DFT results

LiNbO2 (space group P6_3/mmc) by DFT-r2SCAN -> ε_elec from r2SCAN 8.22
LiCl (space group P6_3mc) by DFT-r2SCAN -> ε_elec from r2SCAN 2.39 [observed: LiCl (phase not stated): electronic permittivity 2.78 (4 K)]